Q: What does r²SCAN, of the electrons alone, at long wavelengths give for PbZnF₆ in R-3?
A: The refractive index is 1.641 and the birefringence is 0.031.

Task: estimate the DFT (r2SCAN) result for Mg2Zn3Si4As9 in P1 (no spin).
Answer: volume 22.4 Å³ per atom

Q: What does DFT (r2SCAN) give for Li₂PdH₄ in Cmce?
A: The magnetic moment is 0.00 μB per atom.

Task: estimate the r²SCAN+rVV10 result for La₂SiTe in R-3m.
Answer: density 5.55 g/cm³, energy above competing phases 28 meV/atom, cohesive energy 5.30 eV/atom and states at Fermi level 0.10 per eV per atom

Task: estimate the DFT (r2SCAN) result for gamma-TiH in P42/mmc.
Answer: volume 9.9 Å³ per atom

Q: What does DFT (PBE) give for ZrMoP in P-62m?
A: The lowest plasma frequency of any direction is 1.77 eV, the highest plasma frequency of any direction is 2.82 eV, the root-mean-square Fermi velocity is 2.63 10⁵ m/s, the resistivity times mean free path is 29.7 10⁻¹⁶ Ω m², the resistivity times mean free path, along the best axis is 18.7 10⁻¹⁶ Ω m² and the resistivity times mean free path, along the worst axis is 42.3 10⁻¹⁶ Ω m².

Task: estimate the r²SCAN+rVV10 result for Cs₂TiGe₃O₉ in P6₃/m.
Answer: theoretical band gap 3.69 eV

Q: What does r²SCAN, Reuss's bound at 300 K give for Er₃NiSi₃ in C2/m?
A: The Reuss bulk modulus at 300 K by r2SCAN is 102.4 GPa.

Q: What does r²SCAN+rVV10 give for Cu₂ZrSeI₄ in I4?
A: The density is 5.61 g/cm³, the energy above competing phases is 132 meV/atom and the cohesive energy is 3.44 eV/atom.

Task: estimate the DFT (r2SCAN) result for LaPd₂P₂ in I4/mmm.
Answer: lowest plasma frequency of any direction 4.08 eV, highest plasma frequency of any direction 4.70 eV, root-mean-square Fermi velocity 6.56 10⁵ m/s, resistivity times mean free path 17.9 10⁻¹⁶ Ω m², resistivity times mean free path, along the best axis 15.6 10⁻¹⁶ Ω m² and resistivity times mean free path, along the worst axis 19.3 10⁻¹⁶ Ω m²

Task: estimate the DFT (r2SCAN) result for BaPt₃P in P4mm.
Answer: formation energy -0.85 eV per atom

In the lab, ReGe2 (phase not stated) shows a formation enthalpy of -8.37 kJ/mol (vapor-tension measurements).
Task: estimate the DFT (r2SCAN) result for ReGe2 in I4/mmm.
Answer: formation energy 0.28 eV per atom